HSE06@PBE run on orthorhombic CdMg₂O₃ [Immm], (010) face, 8.9 Å film finished: calculated band gap = 3.3 eV
SevenNet-l3i5 (machine-learned potential) run on tetragonal hafnium silicate [I4₁/amd], N-for-O substitution (NO), 1 in 24 finished: ΔE_sub = 5.5 eV
PET-OMat-S (machine-learned potential) run on tetragonal BiGaSr₃Ba₃O₂ [P4̄m2], neutral vacant Ba site (VBa) (14-fold site), 30-atom cell, from the pure elements finished: E_form = 0.4 eV
PBE run on monoclinic AlAgSSe [Cc], (010) face, 12.5 Å film finished: ionization potential = 5.8 eV